DFT results

Compound & Symmetry & Case & Functional & Remark & Result \\
\hline
Se2Cl & C2/m & - & rVV10 & - & lowest optical-branch frequency at the BZ center (negative for an imaginary mode) 42.38 1/cm \\
InTlNa$_2$F$_6$ & R3 & [0001]–[11-20] shear strain: +1.5% & GGA-PBEsol & - & lowest optical-branch frequency at the BZ center (negative for an imaginary mode) 51.30 1/cm; direction-averaged optical dielectric constant 2.483; n$_{avg}$ (long-wavelength limit, mean over directions) 1.576 \\
GeSiO$_4$ & Cmmm & +2% biaxial strain parallel to (001) & r2SCAN meta-GGA & - & lowest optical-branch frequency at the BZ center (negative for an imaginary mode) 202.6 1/cm; average κ$_L$ at 300 K 39.80 W/(m K); average lattice thermal conductivity of the isotopically pure crystal at 300 K 41.24 W/(m K) \\
CsHS (cesium bisulfide) & I4/m & - & r2SCAN meta-GGA & - & lowest optical-branch frequency at the BZ center (negative for an imaginary mode) 35.34 1/cm; direction-averaged optical dielectric constant 3.217; n$_{avg}$ (long-wavelength limit, mean over directions) 1.794; birefringence Δn (n$_e$ − n$_o$) -0.029 \\
ScCuSi & P63/mmc & +0.8% biaxial strain in the (0001) plane & PET-MAD-S 1.6 (machine-learned potential) & - & lowest optical-branch frequency at the BZ center (negative for an imaginary mode) -124.2 1/cm \\
Lu$_3$LaN$_2$Se$_2$F$_2$ & Cm & - & GGA-PBEsol & - & lowest optical-branch frequency at the BZ center (negative for an imaginary mode) 64.12 1/cm; direction-averaged optical dielectric constant 6.301; n$_{avg}$ (long-wavelength limit, mean over directions) 2.510 \\
B2 PdCu & Pm-3m & -1.5% biaxial strain in the (111) plane, other dimensions held & MEAM (force field) & - & lowest optical-branch frequency at the BZ center (negative for an imaginary mode) 179.7 1/cm \\
Nb2Mo4IrPt & Pm & - & GGA-PBEsol & - & lowest optical-branch frequency at the BZ center (negative for an imaginary mode) 73.68 1/cm \\
TiCrSiC$_3$ & P3m1 & - & r2SCAN meta-GGA & - & lowest optical-branch frequency at the BZ center (negative for an imaginary mode) 87.07 1/cm \\
LuRhF6 & R-3 & - & HSE06 hybrid DFT & doubtful: it relaxed to a cell whose proportions differ from the given one's by over 8% & lowest optical-branch frequency at the BZ center (negative for an imaginary mode) 74.03 1/cm \\
YGaN2 & P3m1 & - & PET-OMat-S (machine-learned potential) & - & lowest optical-branch frequency at the BZ center (negative for an imaginary mode) 116.0 1/cm \\
NiRhWV & Pmmm & - & HSE06 hybrid DFT & - & lowest optical-branch frequency at the BZ center (negative for an imaginary mode) 140.3 1/cm \\